At the r2SCAN level, Rb2ZnPt2O6 (C2/m) shows an energy offset between the first and second valence bands of 0.00 eV.